First-principles data

## Pd-site In in amorphous Pd80Si20, arithmetic mean over sites
RPBE on r²SCAN geometries results
remark: not checked against measurements; a learned potential made the glass; some hops end in hardly any well; only 2 sites gave a value; sites were chosen for an easy hop of the host's atom
vacancy exchange barrier with a neighboring Pd vacancy: 0.11 eV